HSE gives CaY<sub>2</sub>ZrO<sub>6</sub> in #146 (under +4.5% shear between [0001] and [11-20]) a theoretical band-gap energy of 6.3 eV.
r2SCAN+rVV10 predicts that HfZrTiSnS<sub>8</sub> in #10 has a theoretical minimum direct energy gap of 0.827 eV.
GGA-PBEsol gives lanthanum yttrium oxide (LaYO<sub>3</sub>) in #148 a harmonic mean of the directional hole effective masses of 1.462 m0.
r²SCAN predicts that ordered Ta<sub>0.5</sub>Nb<sub>0.5</sub>C in #164 (8 GPa) has a lattice parameter along the a axis of 3.658 Å, a c of 8.791 Å, a calculated density of 9.709 g/cm³, an average nearest-neighbor distance of 2.112 Å, a minimum first-shell coordination distance d<sub>min</sub> of C of 2.112 Å and a largest C–ligand distance in the first coordination shell of 2.211 Å.
rSCAN gives Rb<sub>3</sub>VSeTe<sub>3</sub> in #160 a harmonic mean of the directional hole effective masses of 0.826 m0.
PET-OMat-S (machine-learned potential) gives CdSrBa2Te4 in P2/m a volume per atom of 39 A^3/atom.
LAK predicts that Sc<sub>2</sub>ZrAs<sub>3</sub> in #139 (cell parameters taken from Sc<sub>2</sub>TiAs<sub>3</sub>) has a density of electronic states g(E) within roughly 0.2 eV on either side of the Fermi level of 0.258 states/eV per atom.
optB86b-vdW gives C<sub>14</sub>H<sub>6</sub>Br<sub>2</sub>O<sub>2</sub> in #2 (2 GPa) a theoretical band-gap energy of 1.1 eV.
r²SCAN gives BaCu<sub>2</sub>FeS<sub>4</sub> in #121 a net spin moment of 0.5 μ_B/atom.
r²SCAN gives Li<sub>2</sub>BaAsP in #107 an average electron effective mass of 0.41 m0.
PBEsol+SOC gives Cs<sub>3</sub>RbRhO<sub>4</sub> in #8 a maximum atom-resolved spin moment of 1.518 μ_B and a largest magnitude of the atomic orbital moment μ<sub>L</sub> of 0.091 μ_B.
PET-MAD-S 1.6 (machine-learned potential) gives CuGeSiP<sub>3</sub> in #8 (Cm atomic arrangement with 57% mixed pairs) a S-wave velocity of the polycrystalline material of 3.310 km/s and a Debye temperature from elastic constants of 415.2 K.
GGA-PBEsol gives Mn<sub>2</sub>Al in #139 ((110) plane strained biaxially by +0.5%) a volume per atom of 11 A^3/atom.
DFT-LDA predicts that h-TiAl<sub>2</sub> has a density of electronic states g(E) within roughly 0.2 eV on either side of the Fermi level of 0.449 states/eV per atom.
HSE predicts that Al5Sb3Se3 in Pmm2 (+2.4% uniaxial strain along [010], other dimensions held) has a theoretical band-gap energy of 1.5 eV.
SevenNet-0 (machine-learned potential) gives Y<sub>3</sub>Cr<sub>5</sub>O<sub>12</sub> in #230 a shear modulus (VRH average) of 41.04 GPa, an isotropic Young's modulus in the Voigt–Reuss–Hill (VRH) scheme of 111.7 GPa, a c<sub>11</sub> of 186.6 GPa, a c<sub>12</sub> of 107.2 GPa, a c<sub>44</sub> of 41.95 GPa and a Poisson's ratio (Voigt–Reuss–Hill average) of 0.361.
CHGNet 0.3.0 (machine-learned potential) gives FePdPt<sub>2</sub>Ni<sub>4</sub> in #115 a volume per atom of 13 A^3/atom.
PET-OMat-S (machine-learned potential) predicts that MnCoPd<sub>2</sub>Ni<sub>2</sub> in #10 (uniaxial [010] strain of +1.5%) has a volume per atom of 13 A^3/atom.
HSE predicts that Ag4AuCuNb2Te8 in I-4m2 (P = 4.5 GPa) has a volume per atom of 28 A^3/atom.
GGA-PBEsol gives Cd4Hf3SnO12 in P-1 (+1.5% uniaxial strain along [001]) a strong optical absorption onset E<sub>onset</sub> at 10 μm⁻¹ of 3.591 eV, a reflectance at 589 nm of 17.02 %, a n at 589 nm of 2.404, a k (589 nm) of 0.002, a n at 193 nm of 2.335 and a k (193 nm) of 1.438.
r²SCAN predicts that Ga<sub>4</sub>Al<sub>3</sub>P<sub>2</sub>As<sub>5</sub> in #44 (2 GPa) has a volume per atom of 22 A^3/atom.
GFN1-xTB (tight binding) predicts that Pb<sub>3</sub>CdSe<sub>2</sub>Te<sub>2</sub> in #166 has a c<sub>44</sub> of 34.64 GPa, a Poisson's ratio (Voigt–Reuss–Hill average) of 0.354, a longitudinal wave velocity of the polycrystalline aggregate of 3.464 km/s, a S-wave velocity of the polycrystalline material of 1.648 km/s and a Debye temperature from elastic constants of 182.4 K.
GGA-PBEsol gives Os<sub>4</sub>Rh<sub>5</sub> in #139 (cell parameters taken from Os<sub>4</sub>Pt<sub>5</sub>) a c<sub>33</sub> of 439.5 GPa, a c<sub>44</sub> of 206.3 GPa, a Poisson's ratio (Voigt–Reuss–Hill average) of 0.220, a longitudinal wave velocity of the polycrystalline aggregate of 5.423 km/s, a S-wave velocity of the polycrystalline material of 3.249 km/s and a Debye temperature from elastic constants of 438.4 K.
rSCAN predicts that Rh<sub>5</sub>Ge in #12 (3 GPa) has a density of electronic states g(E) within roughly 0.2 eV on either side of the Fermi level of 1.109 states/eV per atom.